Calculated properties

Crystal  Symmetry  System  Theory  Result
epsilon-dititanium nitride  -  -0.75% uniaxial strain along [110]  r²SCAN  DOS near E_F (about ±0.2 eV) 0.457 states/eV per atom; energy relative to the unstrained structure 0.851 meV per atom; tension-positive uniaxial stress -2.957 GPa
WNi2  Immm  -  GGA-PBEsol  DOS near E_F (about ±0.2 eV) 0.600 states/eV per atom; average v_F 4.156 10⁵ m/s; Hill-averaged shear modulus G_H 115.5 GPa; E_VRH 304.6 GPa; VRH Poisson's ratio 0.318; longitudinal wave velocity of the polycrystalline aggregate 5.587 km s⁻¹